| Formula | Symmetry | System | Functional | Remark | Calculated band gap [eV] | experiment |
|---|---|---|---|---|---|---|
| trigonal Na3In3SeS5 | No. 157 | - | DD-r2SCANH | - | 3.40 | - |
| cubic ordered Ba0.75Sr0.25O | No. 221 | sheared by +4.5% between the [110] and [001] axes | r2SCAN+SOC | - | 2.40 | - |
| rock-salt hafnium(III) nitride | - | sheared by +1.8% between the [110] and [001] axes | HSE06 | - | 0.00 | unstrained HfN (Fm-3m): band gap = 0 eV (a metal, no gap) |
| rhombohedral ordered Ba0.5Sr0.5Te | No. 166 | - | MN15-L | - | 1.73 | - |
| triclinic Si4S7O | No. 1 | - | HISS | - | 4.19 | - |
| tetragonal BeZn4S5 | No. 119 | (001) in-plane biaxial strain of +2.4% | HSE06 | - | 3.63 | - |
| rhombohedral Hf2CAl | No. 160 | - | PBEsol | - | 0.00 | - |
| orthorhombic VAg | No. 51 | - | vdW-DF3-opt2 | - | 0.00 | - |
| triclinic SnC7Si4 | No. 1 | - | HSE06 | doubtful | 0.29 | - |
| Hf2TiS6 | P-3m1 | +2% biaxial strain in the (0001) plane | DD-RSH-CAM | - | 1.65 | - |
| CsBeCl3 | C2/m | - | HSE06 | - | 7.14 | - |
| tetragonal ScPd5Si | No. 123 | - | HSE06 | - | 0.00 | - |